- amorphous InGaZnO4 (cooled at 3 K/ps), Zn atom (bonded to 4 O; 2.51 Å from the defect) at interstitial H (charge -1; as H on metal; nearest metals Zn at 1.8 Å, In at 1.9 Å, Zn at 2.5 Å, In at 3.4 Å and Zn at 3.5 Å): r²SCAN (remark: such values missed their lab check; a learned potential made the glass; usually not the lowest form at this charge; includes a lasting rearrangement of the glass) QCC C_Q for Zn-67 -15.8 MHz, ηQ 0.74